{"formula": "Cs2PdPt2S4", "sg": "Fmmm", "xc": "r2SCAN+rVV10 shifted to the HSE06 gap", "long-wavelength refractive index": 2.50, "ion-clamped dielectric constant": 6.25, "589 nm refractive index": 2.80, "long-wavelength Δn": 0.119, "589 nm birefringence": 0.168, "threshold energy for direct absorption of 1 per micrometer [eV]": 2.01}
{"formula": "GdCrF6", "sg": "R-3", "xc": "r2SCAN+U", "V/N [Å³ per atom]": 15.2}
{"formula": "Ca3GeN3", "sg": "R-3", "xc": "r2SCAN", "Ge quadrupolar coupling constant C_Q (absolute value) [MHz]": 10.1, "highest-frequency Ge NQR line [MHz]": 1.68, "main component V_zz of the EFG tensor at N [×10²¹ V/m²]": 3.72, "N quadrupolar asymmetry parameter η_Q": 0.73, "N quadrupolar coupling constant C_Q (absolute value) [MHz]": 1.84, "highest-frequency N NQR line [MHz]": 1.71}
{"formula": "ZnFeGeO4", "sg": "P4_122", "xc": "r2SCAN+U", "V/N [Å³ per atom]": 10.5}
{"formula": "Sr2ScTaO6", "sg": "Fm-3m", "xc": "r2SCAN", "11 component of the elastic stiffness tensor in Voigt notation [GPa]": 338, "12 component of the elastic stiffness tensor in Voigt notation [GPa]": 84.5, "44 component of the elastic stiffness tensor in Voigt notation [GPa]": 91.3}
{"formula": "HoAu2", "sg": "I4/mmm", "xc": "r2SCAN", "reflection dip wavelength λ_dip [nm]": 450, "dip reflectance [%]": 39}
{"formula": "CsTbS2", "sg": "P6_3/mmc", "xc": "r2SCAN+rVV10 shifted to the HSE06 gap", "long-wavelength refractive index": 2.18, "ion-clamped dielectric constant": 4.75, "589 nm refractive index": 2.28, "long-wavelength Δn": 0.055, "589 nm birefringence": 0.068, "Abbe number V_d": 16}
{"formula": "Cd2Si(P2O7)2", "sg": "C2/c", "xc": "r2SCAN", "shortest P–O bond length [Å]": 1.49, "shortest Si–O bond length [Å]": 1.60, "shortest Cd–O bond length [Å]": 2.19}